Computed values

- HfTe in P4/nmm: r²SCAN+rVV10 average net Bader charge per Hf atom 1.02 e, average net Bader charge per Te atom -1.02 e
- Ba₂C₂At in C2/c, #15: r²SCAN+rVV10 average net Bader charge per Ba atom 1.34 e, average net Bader charge per C atom -0.93 e, average net Bader charge per At atom -0.82 e
- Sr2GaSbSe5 in Cmc21: r²SCAN+rVV10 average net Bader charge per Sr atom 1.52 e, average net Bader charge per Ga atom 1.03 e, average net Bader charge per Sb atom 1.06 e, average net Bader charge per Se atom -1.03 e
- Ni₄MgSr₂Ge₃ in P-4m2, #115: DFT (r2SCAN) average net Bader charge per Sr atom 1.34 e, average net Bader charge per Mg atom 1.46 e, average net Bader charge per Ni atom -0.62 e, average net Bader charge per Ge atom -0.56 e